First-principles data

According to r2SCAN-D4//ωB97X-D3(BJ), dissociative ionization of gaseous BaI by electron impact to form Ba⁺ + I + 2 e⁻ (remark: not checked against measurements; the neutral has a lower form) has a 0 K thermochemical limit for the reaction of 8.55 eV. At the B2GP-PLYP-D3(BJ)//ωB97X-D3(BJ) level, the reaction MoF<sub>5</sub>(NCO)(g) + e⁻ → MoF<sub>5</sub>⁺(g) + NCO(g) + 2e⁻ (remark: not checked against measurements) shows a 0 K thermochemical limit for the reaction of 12.69 eV. According to r2SCAN-D4//ωB97X-D3(BJ), the gas-phase dissociative ionization e⁻ + OsOCl2 → OsOCl + Cl⁺ + 2 e⁻ (remark: not checked against measurements; includes a large, rough spin-orbit shift) has a 0 K thermochemical limit for the reaction of 16.86 eV. According to B2GP-PLYP-D3(BJ)//ωB97X-D3(BJ), the gas-phase dissociative electron attachment e⁻ + SnMe2(NH2)2 → SnMe(NH2)2 + CH3⁻ (remark: not checked against measurements) has a 0 K thermochemical limit for the reaction of 2.82 eV. According to r2SCAN-D4//ωB97X-D3(BJ), the gas-phase electron-impact dissociative ionization CrO<sub>2</sub> + e⁻ → O⁺ + CrO + 2e⁻ (remark: not checked against measurements) has a 0 K thermochemical limit for the reaction of 19.13 eV. According to ωB97M-V//ωB97X-D3(BJ), the gas-phase dissociative electron attachment e⁻ + Se(vinyl)Cl → Se(vinyl)⁻ + Cl (remark: not checked against measurements) has a 0 K thermochemical limit for the reaction of 0.52 eV. At the ωB97M-V//ωB97X-D3(BJ) level, the gas-phase dissociative electron attachment e⁻ + AcOEt → CH3CH2OCO + CH3⁻ (parent molecule: ethyl acetate) (remark: not checked against measurements) shows a 0 K thermochemical limit for the reaction of 3.98 eV. At the B2GP-PLYP-D3(BJ)//ωB97X-D3(BJ) level, the gas-phase ion-pair formation e⁻ + BMeEt → BEt⁺ (rearranged) + CH3⁻ + e⁻ (remark: not checked against measurements) shows a 0 K thermochemical limit for the reaction of 11.72 eV. According to B2GP-PLYP-D3(BJ)//ωB97X-D3(BJ), the gas-phase ion-pair formation e⁻ + InMe2(NEtMe) → InMe(NEtMe)⁺ + CH3⁻ + e⁻ (remark: not checked against measurements) has a 0 K thermochemical limit for the reaction of 8.55 eV. At the B2GP-PLYP-D3(BJ)//ωB97X-D3(BJ) level, the gas-phase dissociative electron attachment e⁻ + W(OH)2 → W(OH) + OH⁻ (remark: not checked against measurements; a ground state's spin is unsure) shows a 0 K thermochemical limit for the reaction of 3.78 eV. According to PBE0-D3(BJ)//ωB97X-D3(BJ), the gas-phase dissociative electron attachment e⁻ + c-Si5H10 → H9Si5 (SMILES [SiH]1[SiH2][SiH2][SiH2][SiH2]1) + H⁻ (parent molecule: cyclopentasilane) (remark: not checked against measurements) has a 0 K thermochemical limit for the reaction of 2.87 eV. According to r2SCAN-D4//ωB97X-D3(BJ), the gas-phase dissociative electron attachment e⁻ + Mo(allyl)2 → Mo(allyl) + allyl⁻ (remark: not checked against measurements; a ground state's spin is unsure) has a 0 K thermochemical limit for the reaction of 2.70 eV. According to ωB97M-V//ωB97X-D3(BJ), the gas-phase dissociative electron attachment e⁻ + ZnCl(hmds) → Zn(hmds)⁻ + Cl (hmds: bis(trimethylsilyl)amido) (remark: not checked against measurements) has a 0 K thermochemical limit for the reaction of 2.84 eV. At the CCSD(T)//ωB97X-D3(BJ) level, the gas-phase dissociative electron attachment e⁻ + Ti(NMe2)(OH) → Ti(NMe2) + OH⁻ (remark: not checked against measurements; a ground state's spin is unsure) shows a 0 K thermochemical limit for the reaction of 3.67 eV. According to B2GP-PLYP-D3(BJ)//ωB97X-D3(BJ), the reaction Ru(CO)<sub>3</sub>(NH<sub>3</sub>)(g) + e⁻ → Ru(CO)<sub>3</sub>⁻(g) + NH<sub>3</sub>(g) (remark: not checked against measurements) has a 0 K thermochemical limit for the reaction of -0.42 eV. At the B2GP-PLYP-D3(BJ)//ωB97X-D3(BJ) level, the gas-phase dissociative ionization e⁻ + SiMe2(NHSiMe3) → SiMe(NHSiMe3) + CH3⁺ + 2 e⁻ (remark: not checked against measurements) shows a 0 K thermochemical limit for the reaction of 11.90 eV. According to B2GP-PLYP-D3(BJ)//ωB97X-D3(BJ), electron-impact cracking of PtBr<sub>2</sub> gas to PtBr⁺ + Br + 2e⁻ (remark: not checked against measurements) has a 0 K thermochemical limit for the reaction of 12.37 eV. At the PBE0-D3(BJ)//ωB97X-D3(BJ) level, the dissociative attachment of a free electron to MgFCl (gas phase, products MgF⁻ and Cl) (remark: not checked against measurements) shows a 0 K thermochemical limit for the reaction of 3.28 eV. At the PBE0-D3(BJ)//ωB97X-D3(BJ) level, the gas-phase dissociative electron attachment e⁻ + FeCp(OH) → FeCp + OH⁻ (remark: not checked against measurements; a ground state's spin is unsure) shows a 0 K thermochemical limit for the reaction of 2.80 eV. According to r2SCAN-D4//ωB97X-D3(BJ), the gas-phase dissociative electron attachment e⁻ + PdBr2 → PdBr + Br⁻ (remark: not checked against measurements) has a 0 K thermochemical limit for the reaction of -1.14 eV. At the PBE0-D3(BJ)//ωB97X-D3(BJ) level, the gas-phase dissociative electron attachment e⁻ + SiCl2(NMe3) → SiCl(NMe3)⁻ (as loosely held pieces) + Cl (remark: not checked against measurements) shows a 0 K thermochemical limit for the reaction of 4.10 eV. At the r2SCAN-D4//ωB97X-D3(BJ) level, the gas-phase ion-pair dissociation e⁻ + AsO<sub>2</sub>Br → AsO<sub>2</sub>⁺ + Br⁻ + e⁻ (remark: not checked against measurements) shows a 0 K thermochemical limit for the reaction of 9.64 eV. According to PBE0-D3(BJ)//ωB97X-D3(BJ), the gas-phase dissociative electron attachment e⁻ + Ru(OMe) → Ru⁻ + OCH3 (remark: not checked against measurements; an atom's spin-orbit lowering may be too small) has a 0 K thermochemical limit for the reaction of 1.86 eV. According to r2SCAN-D4//ωB97X-D3(BJ), the gas-phase ion-pair formation e⁻ + GaCl3(OMe2) → GaCl2(OMe2)⁺ + Cl⁻ + e⁻ (remark: not checked against measurements) has a 0 K thermochemical limit for the reaction of 7.48 eV.